DFT results

A Ga atom (bonded to 4 O at 1.82 to 1.95 Å) in amorphous oxide of In and Ga in the atomic ratio 1:1 (defect-free, quenched sample 8) was studied in r2SCAN with semicore states (remark: such values missed their lab check; a learned potential made the glass), where its ⁷¹Ga quadrupole coupling C_Q (eQV_zz/h) equals 15.7 MHz.
Within r2SCAN + one-dimensional multiphonon theory with HSE06 coupling, a V_O-C_O pair in monoclinic HfO2 (on the O site with 3 Hf neighbours at a mean 2.08 Å and the O site with 3 Hf neighbours at a mean 2.08 Å, net spin 1 μB at charge +3 and 0 μB at charge +2, in a metastable form at charge +2) (remark: it has rearranged away from the named sites; one charge is never the lowest (negative U); other routes probably dominate; depends on where the coupling is taken; such values missed their lab check badly, and real capture can be far faster) is found to have an electron capture cross-section σ_n at room temperature via direct multiphonon emission, defect charge q = +3 before capture of 2.6e-19 cm².
one CH4 molecule on monolayer h-BN (free-standing) with a bicyclic 10-atom pore, one H on each of its 8 edge atoms (the relaxed defect's two sides differ, and one is called the upper, at the transition state for passing through) was studied in r2SCAN+rVV10, where its pore widening as mean in-plane displacement of the nearest H atoms away from the guest equals 0.11 Å and its pore widening as mean in-plane displacement of the nearest B atoms away from the guest equals 0.12 Å.
Within RPBE on r2SCAN geometries, Sb migration by the vacancy mechanism in RuAl (Pm-3m) (on Al's site, paired with a vacancy of Al) (remark: the same calculation in r2SCAN missed its lab check; a structure wasn't relaxed in its final electronic state; the vacancy wasn't relaxed in its final electronic state) is found to have a Q at fixed vacancy concentration of 2.78 eV.